Calculated properties

Calculations on 3R-CaSi2 (space group R-3m) with DFT (r2SCAN) yield a mean force-constant self-term for Ca of 80 N/m and a mean force-constant self-term for Si of 153 N/m.

Calculations on FeVF6 (space group R-3) with r2SCAN+U yield a mean force-constant self-term for Fe of 304 N/m, a mean force-constant self-term for V of 389 N/m and a mean force-constant self-term for F of 125 N/m.

Calculations on LiBC$_2$O$_4$F$_2$·2H$_2$O (space group P2$_1$/c) with r2SCAN+rVV10 yield a mean force-constant self-term for Li of 61 N/m, a mean force-constant self-term for H of 287 N/m, a mean force-constant self-term for B of 580 N/m, a mean force-constant self-term for C of 905 N/m, a mean force-constant self-term for O of 523 N/m and a mean force-constant self-term for F of 235 N/m.

With DFT (r2SCAN), we obtain for ScIn$_3$S$_6$ (space group R3) a mean force-constant self-term for Sc of 122 N/m, a mean force-constant self-term for In of 113 N/m and a mean force-constant self-term for S of 114 N/m.

With DFT (r2SCAN), we obtain for Co$_2$GeS$_4$ (space group Fd$\bar{3}$m) a mean force-constant self-term for Co of 167 N/m, a mean force-constant self-term for Ge of 145 N/m and a mean force-constant self-term for S of 125 N/m.

Calculations on WMoSe3S (space group P3m1) with r2SCAN+rVV10 yield a mean force-constant self-term for W of 386 N/m, a mean force-constant self-term for Mo of 365 N/m, a mean force-constant self-term for Se of 201 N/m and a mean force-constant self-term for S of 209 N/m.

Calculations on K$_2$SnSe$_3$ (space group P$\bar{1}$) with r2SCAN+rVV10 yield a mean force-constant self-term for K of 26 N/m, a mean force-constant self-term for Sn of 207 N/m and a mean force-constant self-term for Se of 90 N/m.

With r2SCAN+rVV10, we obtain for vacancy-ordered double perovskite rubidium hexachloropalladate (space group Fm$\bar{3}$m) a mean force-constant self-term for Rb of 27 N/m, a mean force-constant self-term for Pd of 371 N/m and a mean force-constant self-term for Cl of 82 N/m.

With DFT (r2SCAN), we obtain for SrAg$_2$GeS$_4$ (space group I222) a mean force-constant self-term for Ag of 53 N/m, a mean force-constant self-term for Sr of 43 N/m, a mean force-constant self-term for Ge of 261 N/m and a mean force-constant self-term for S of 122 N/m.

With DFT (r2SCAN), we obtain for YPd$_2$Ge$_2$ (space group I4/mmm) a mean force-constant self-term for Y of 67 N/m, a mean force-constant self-term for Pd of 105 N/m and a mean force-constant self-term for Ge of 149 N/m.

Calculations on Rb$_6$HgS$_4$ (space group P6$_3$mc) with r2SCAN+rVV10 yield a mean force-constant self-term for Rb of 33 N/m, a mean force-constant self-term for Hg of 65 N/m and a mean force-constant self-term for S of 60 N/m.

With r2SCAN+rVV10, we obtain for Ba$_2$Zr$_3$S$_8$ (space group C2/m) a mean force-constant self-term for Ba of 79 N/m, a mean force-constant self-term for Zr of 168 N/m and a mean force-constant self-term for S of 112 N/m.

With r2SCAN+U+rVV10, we obtain for manganese tetrafluoride (MnF$_4$) (space group P2$_1$/c) a mean force-constant self-term for Mn of 630 N/m and a mean force-constant self-term for F of 182 N/m.

With r2SCAN+U, we obtain for CaNi(AsO4)(OH) (space group P212121) a mean force-constant self-term for Ca of 111 N/m, a mean force-constant self-term for Ni of 231 N/m, a mean force-constant self-term for H of 263 N/m, a mean force-constant self-term for As of 767 N/m and a mean force-constant self-term for O of 282 N/m.

With DFT (r2SCAN), we obtain for Y$_3$MgAlS$_7$ (space group P6$_3$) a mean force-constant self-term for Y of 115 N/m, a mean force-constant self-term for Mg of 110 N/m, a mean force-constant self-term for Al of 217 N/m and a mean force-constant self-term for S of 125 N/m.

With DFT (r2SCAN), we obtain for Y$_6$SbO$_{12}$ (space group R$\bar{3}$) a mean force-constant self-term for Y of 185 N/m, a mean force-constant self-term for Sb of 530 N/m and a mean force-constant self-term for O of 168 N/m.